Al₃PtSr in I4mm, tetragonal | GGA-PBEsol | elastic constant C33 135.2 GPa | elastic constant C44 43.62 GPa | Drude plasma energy (mean over directions) 5.286 eV | Drude plasma energy (in the basal plane) 5.418 eV | Drude plasma energy (along c) 5.011 eV | resistivity times mean free path, ρλ (mean over directions) 12.92 10⁻¹⁶ Ω m²
alpha-C₃Mg₂, -3.6% (001) biaxial strain | DSH | theoretical smallest direct gap 4.275 eV
In₂Nb₅V in I4/mmm, tetragonal | r²SCAN | volume 18.3 Å³ per atom
C₂SSc₄Zn in P6̄m2, hexagonal | optPBE-vdW (remark: doubtful: it includes the strain energy of another functional's geometry) | formation energy -0.96 eV per atom
Mg₂PRb₂Sb in P4mm, tetragonal | PET-OMat-S (machine-learned potential) (remark: without LO-TO splitting) | highest zone-center phonon frequency 290 cm⁻¹
Ru5PdSi4 in P4/mmm | r²SCAN | volume 12.8 Å³ per atom
Ag₄CsKRb₂S₄ in C2/m, monoclinic, +1% (100) biaxial strain | CHGNet 0.3.0 (machine-learned potential) | volume 29.1 Å³ per atom
Lu₂O₆TiZn in R3̄, rhombohedral | SevenNet-0 (machine-learned potential) | lowest optical phonon at the zone centre (negative if imaginary) 108.4 cm⁻¹
As₂BaRuTi in I4̄m2, tetragonal | SCAN (remark: doubtful: it includes the strain energy of another functional's geometry) | formation energy -0.96 eV per atom
BaCu₂HfS₄ in I222, orthorhombic | PET-OMat-S (machine-learned potential) | volume 24.5 Å³ per atom
MgO₄Zn₃ in P4̄m2, tetragonal, +3% (001) biaxial strain | r²SCAN | lattice constant a 3.329 Å | lattice constant c 8.615 Å | density 4.947 g/cm³ | mean distance to the nearest neighbour 1.980 Å | shortest distance from O to its first shell of neighbours 1.970 Å | longest distance from O to its first shell of neighbours 1.987 Å
O₄SiSn in I4̄, tetragonal, at 2.5 GPa | HSE06 | theoretical smallest direct gap 5.618 eV